Simulation summary

indium gallium aluminum arsenide (In2Ga2AlAs5) in R3m / PET-OMAD-S (machine-learned potential) / formation energy -0.26 eV/atom
CaGeN2 in I-42d / PET-MAD-S 1.6 (machine-learned potential) / formation energy -0.82 eV/atom